Calculated properties

compound & system & method & remark & intensity-weighted harmonic frequency ΣI_iω_i/ΣI_i [cm⁻¹] & ω$_{harm}$ (D in place of H) [cm⁻¹] \\
\hline
α-cristobalite SiO$_{2}$(101) with a single-silanol density of 4.9 nm⁻² & band of the Si-O stretch of OH bonded to Si (the lower in wavenumber of 2 such; 3 modes per cell) at the reacting site after the step Ge-O-H* + HfCl4 → Ge-O-HfCl3* + HCl (earlier: GeCl4 binds at O-H and loses Cl as HCl, then H2O replaces the grafted group's Cl with OH, releasing HCl (three times)), 1.6 nm² cell & r²SCAN+rVV10 & such values missed their lab check in r2SCAN+rVV10; the product may have lower forms & 911 & 927 \\